{"formula": "amorphous In-Ga-Zn-O (In:Ga:Zn = 1:1:2)", "case": "In atom (neighbours O at 2.11, 2.12, 2.13, 2.21 and 2.32 Å; nearest metal Zn at 3.10 Å; 2.49 Å from the defect) at an O vacancy (charge +1; the missing O was bonded to 2 In and 2 Zn; nearest metals Zn at 1.8 Å, In at 2.2 Å, In at 2.5 Å, Zn at 2.6 Å and Ga at 3.3 Å)", "xc": "HSE06 on r²SCAN geometries", "remark": "not checked against measurements; a learned potential made the glass; this method's Ga and In couplings were 30 to 70% too small in two measured radicals; the isotropic part lacks core polarization; this form is never the stable one in HSE06", "¹¹⁵In isotropic hyperfine coupling constant [MHz]": 439, "¹¹⁵In A-tensor principal value (smallest by absolute value) [MHz]": 423, "¹¹⁵In hyperfine coupling tensor principal component (intermediate in magnitude) [MHz]": 425, "¹¹⁵In HFCC (largest-magnitude principal component) [MHz]": 470}
{"formula": "NH2 adsorbed on Si-terminated ZrSi2(021) (axes c < a < b)", "xc": "r²SCAN+rVV10//rev-vdW-DF2", "remark": "the same calculation in rev-vdW-DF2 missed its lab check", "formation energy relative to NH3(g) and H2(g) [eV]": -1.60}
{"formula": "monoclinic hafnium(IV) oxide", "sg": "No. 14", "case": "complex formed by a Sr atom occupying a Hf lattice site and a N atom occupying an O lattice site, charge +3, at a 3-fold site of O, C1 symmetry", "xc": "RPBE at r²SCAN's lattice", "mean separation of the defect's nitrogen atom from 2 neighbouring oxygen atoms [angstrom]": 1.283}
{"formula": "gas-phase reaction Rh(MeCp)(C2H4)2 → Rh(C2H4)2 + MeCp", "xc": "PBE0-D3(BJ)", "shortest Rh-C bond length to the leaving ligand in the reactant [angstrom]": 2.196, "maximum Rh-C distance to the leaving ligand in the reactant [angstrom]": 2.263, "total Wiberg-Mayer bond index to the leaving ligand": 1.09, "atoms-in-molecules (AIM) charge on the leaving ligand in the reactant [e]": -0.21, "electronic bond dissociation energy without fragment relaxation [kJ/mol]": 417}
{"formula": "bare Rh(111)", "case": "N atom (in C6H18N3Si; bonded to 2 C and Si, and to Rh of the surface; one of 2 alike) of reacted SiH(NMe2)3 (split into C6H18N3Si (on Rh) and H (on Rh)), coverage 1.01 per nm²", "xc": "PBEsol ΔSCF on r²SCAN+rVV10 geometries", "remark": "not checked against measurements; other products may be lower", "N 1s XPS chemical shift vs. gas-phase SiH[N(CH3)2]3 (N bonded to 2 C and Si) after adding the surface's pre-adsorption work function [eV]": 0.47}
{"formula": "amorphous SiO2 with 4.1 OH/nm²", "case": "reaction MoF6 → MoF5* + F* at a full inhibitor layer of acetic acid (bound by AcOH + OH* → C2H3O2* + H2O; 3.4 per nm²), 1.45 nm² cell", "xc": "rev-vdW-DF2//r²SCAN+rVV10", "remark": "not checked against measurements; one patch of a glass that a learned potential made; the slab has a lower form", "energy change of reaction from isolated reactants to adsorbed products [eV]": 0.04}
{"formula": "IGZO", "sg": "No. 160", "case": "Li in an interstitial position", "xc": "DD-RSH-CAM", "remark": "a lower state may be missing; this method missed its lab check", "highest stable defect charge state [e]": 1, "minimum stable charge state [e]": 0.00}
{"formula": "gas-phase ion-pair formation e⁻ + butyrolactone → C4H5O2⁺ (SMILES O=C1[CH]CCO1) (rearranged) + H⁻ + e⁻", "case": "parent molecule: γ-butyrolactone", "xc": "PBE0-D3(BJ)//ωB97X-D3(BJ)", "remark": "not checked against measurements", "thermochemical threshold at 0 K [eV]": 11.73}
{"formula": "the reaction CH3C(O)2CHC(CH3)O* → acac* + O* on Cu(111)", "case": "acac: acetylacetonate", "xc": "harmonic transition-state theory on optB88-vdW//rev-vdW-DF2", "remark": "the same calculation in rev-vdW-DF2 missed its lab check on barriers", "log10 of the forward rate constant in s⁻¹ at 200 °C": 11.1, "log10 of the forward rate constant in s⁻¹ at 300 °C": 11.5, "log10 of the forward rate constant in s⁻¹ at 400 °C": 11.8, "log10(k_rev/s⁻¹) at 300 °C, per site at unit coverages": 6.7}
{"formula": "Ru", "sg": "P63/mmc", "case": "cleavage on the (0001) plane, cut between atomic planes 2.13 Å apart", "xc": "RPBE on rescaled r²SCAN geometries", "remark": "not checked against measurements", "relaxed cleavage energy (sum over both faces, 1×1 cell) [J m⁻²]": 4.84, "rigid decohesion energy (sum over both surfaces, no relaxation) [J m⁻²]": 4.99, "maximum traction under rigid separation (estimated at the r2SCAN peak-traction opening) [GPa]": 34.9}
{"formula": "clean W(110) surface", "case": "Mo(CO)6 adsorbed on a full inhibitor layer of methanesulfonic acid (bound by MeSO3H → CH3SO3* + ½ H2; 6.1 per nm²), less one molecule per cell,, 1.48 nm² cell", "xc": "r²SCAN+rVV10", "remark": "the reference layer relaxed to a lower form", "d_min(O_molecule–H_inhibitor) [angstrom]": 2.36, "elevation of the precursor's Mo above the highest non-hydrogen atom of the undisturbed layer [angstrom]": 3.3, "net molecular charge in the adsorbed state (Bader partitioning) [e]": -0.16}
{"formula": "amorphous Al2O3 with 7.2 OH groups/nm²", "case": "Cl atom (bonded to Ta) of intact adsorbed TaCl5, coverage 0.90 per nm²", "xc": "r²SCAN ΔSCF on r²SCAN+rVV10 geometries", "remark": "its lab check passed, but had no case like this; one small patch, and a learned potential made the glass; the surface is metastable, as it has a lower form; a bond of the surface opens", "Cl 2p3/2 core ionization energy (relative to the vacuum level of the surface with no adsorbate, calibrated using one experimental peak) [eV]": 202.73}
{"formula": "ferroelectric orthorhombic zirconium(IV) oxide", "case": "Mn atom occupying a Zr lattice site", "xc": "HSE06 hybrid DFT", "remark": "this charge state isn't settled", "minimum Mn–O interatomic distance in charge state +3 [angstrom]": 1.86, "distance of the Mn atom from the lattice site, charge +3 [angstrom]": 0.39, "minimum Mn–O interatomic distance in charge state +1 [angstrom]": 1.88, "distance of the Mn atom from the lattice site, charge +1 [angstrom]": 0.40, "minimum Mn–O interatomic distance in charge state 0 [angstrom]": 1.86, "distance of the Mn atom from the lattice site, charge 0 [angstrom]": 0.32}
{"formula": "amorphous In-Ga-Zn oxide (In:Ga:Zn = 1:1:4)", "case": "O atom (bonded to 1 In and 3 Zn; 3.40 Å from the defect) at an O vacancy (charge 0; the missing O was bonded to 1 In, 1 Ga and 1 Zn; nearest metals Ga at 1.4 Å, In at 1.8 Å, Zn at 2.5 Å, In at 3.5 Å and In at 3.5 Å)", "xc": "r2SCAN meta-GGA", "remark": "such values missed their lab check; a learned potential made the glass", "¹⁷O NMR quadrupolar coupling parameter C_Q [MHz]": 3.05, "quadrupolar asymmetry": 0.35}
{"formula": "freestanding Hf0.5Zr0.5O2 membrane with (100) faces and 6 cation layers, derived from the antipolar orthorhombic Pbca polymorph", "case": "indexed on a 10.0 × 5.2 × 5.1 Å cell, Hf and Zr in alternate planes, with 1 × (O replaced by 2 F) on each face per 27 Å² cell", "xc": "r²SCAN+rVV10", "remark": "not checked against measurements", "effective coordination number in cation layer 1 from the surface, averaged over both faces": 5.8, "effective coordination number in cation layer 2 from the surface, averaged over both faces": 6.8, "effective coordination number in cation layer 3 from the surface, averaged over both faces": 6.9}
{"formula": "the aqueous equilibrium [Fe(C3H4N2)(H2O)5]³⁺ ⇌ [Fe(C3H4N2)(OH)(H2O)4]²⁺ + H⁺", "case": "ligand, in any protonation state: pyrazole", "xc": "ωB97M-V/SMD//B3LYP-D4 with 12 explicit outer waters", "remark": "this method missed its lab check; the method's mean absolute error on like measurements is 1.6 log units", "acid ionization constant (pK_a) at 25 °C": 1.6, "standard Gibbs free energy of reaction at 25 °C [kJ/mol]": 9.2}
{"formula": "Si–H oxidation in Si(GeH3)3–H (SiGe model cluster) by HO2⁻(aq)", "case": "3 further explicit waters, etchant at 1 mol/L, multistep oxidation", "xc": "ωB97M-V/SMD//B3LYP-D4", "remark": "this method missed its lab check; probably too high, as this functional overestimates saddles with a long O-O bond", "electronic energy of the second transition state relative to the separated reactants (H-O forms, Si-H breaks and O-O breaks) [kJ/mol]": 42.6}
{"formula": "antiparallel bilayer of HfS2 on H-MoTe2 midway between AbA BaC and AbA CbA stacking", "case": "sites lettered from the bottom, anions in capitals, strained to a common lattice", "xc": "r²SCAN+rVV10", "remark": "not checked against measurements; rough, as the gap is nearly or fully closed", "relative energy with respect to AbA BaC stacking [meV per unit cell]": 9.66, "interlayer distance between facing atomic planes [angstrom]": 3.416, "Δφ (electrostatic potential in vacuum, above minus below) [mV]": -139.0}
{"formula": "gaseous OsO⁻", "case": "quartet, anion of: osmium monoxide", "xc": "B2GP-PLYP-D3(BJ)//ωB97X-D3(BJ)", "remark": "the doublet is spin-contaminated, so the true gap may differ much", "electronic energy of the doublet relative to the quartet [eV]": 0.51}
{"formula": "Al(acac)(CH3)(ads) on Mo(110)", "case": "acac: acetylacetonate", "xc": "rev-vdW-DF2", "longest Al-O bond length in the adsorbate [angstrom]": 1.87, "longest C-O bond length in the adsorbate [angstrom]": 1.41, "d(C–H) in the adsorbate [angstrom]": 1.16}
{"formula": "SiH3SiH(ads) → SiH3(ads) + SiH(ads) on hexagonal MoSi2(10-11) (Si termination)", "xc": "harmonic transition-state theory on RPBE//rev-vdW-DF2", "remark": "the surface itself rearranges; an earlier saddle may be higher", "log10 of the forward rate constant in s⁻¹ at 200 °C": 9.0, "log10 of the forward rate constant in s⁻¹ at 300 °C": 9.8, "log10 of the forward rate constant in s⁻¹ at 400 °C": 10.3}
{"formula": "amorphous GaF3", "case": "reaction GaCl2* + F* → Ga vacancy + GaFCl2(g) at a top Ga atom (originally bonded to 5 F), 1.39 nm² cell", "xc": "ωB97M-V//r²SCAN+rVV10", "remark": "not checked against measurements; a state may be metastable; one site of one small amorphous model", "energy cost of releasing the etch product from the surface into the gas phase [eV]": 2.67}
{"formula": "C on O's site in a stack of monoclinic HfO2(001) between TaN(001) electrodes", "case": "2.2 Å from the electrode's outer plane at interface 1, at a site bonded to 2 Hf + 1 Ta, 7.5×10¹³ per cm²", "xc": "r2SCAN meta-GGA", "remark": "one site in one model; only its sign was checked against measurements", "change in the barrier to electrons at the gate electrode (positive when the effective work function goes up) [eV]": 0.28}
{"formula": "metallic silver", "sg": "No. 225", "case": "substrate-free layer, 0.95 nm thick, parallel to the (111) plane, 4 atomic layers", "xc": "RPBE on rescaled r²SCAN geometries", "electronic density of states at the Fermi energy, N(E_F) [states/(eV atom)]": 0.302}